First-principles data

Compound & Space group & System & Theory & Remark & Result \\
\hline
sinoite (disilicon dinitride oxide) & - & complex formed by an interstitial hydrogen atom and a boron substitutional on silicon (H$_\text{i}$–B$_\text{Si}$), charge +1, spin 1/2, about C1 symmetry, nucleus: N with 1 B at 1.52 Å and 2 Si at 1.73 to 1.74 Å, 2.57 Å from the atom with the most spin & DD-PBE0 on HSE06 geometries & - & isotropic ¹⁴N hyperfine coupling a 3.32 MHz; axial ¹⁴N hyperfine coupling b (A∥ = a + 2b) 3.22 MHz; quadrupole coupling eQVzz/h of ¹⁴N -2.24 MHz; net spin on the atom (in its Voronoi cell) 0.057 electrons \\
TaP (tantalum monophosphide) & I4$_1$md & - & RPBE on rescaled r2SCAN geometries & not checked against measurements & bulk ballistic conductance per area at 300 K (along [11-1]) 0.0309 ×10¹⁵ S/m² \\
the gas-phase dissociative ionization e⁻ + Cr(OH)2 → Cr(OH) + OH⁺ + 2 e⁻ & - & - & CCSD(T)//ωB97X-D3(BJ) & not checked against measurements & thermochemical threshold energy at 0 K 17.24 eV \\
reaction ScCp2* + H* → Sc(Cp)* + CpH* on Al/Sc-terminated Al3Sc(111) & - & - & rev-vdW-DF2 & this method missed its lab check; only an estimate, as no saddle converged & activation barrier from the separately adsorbed reactants 1.31 eV \\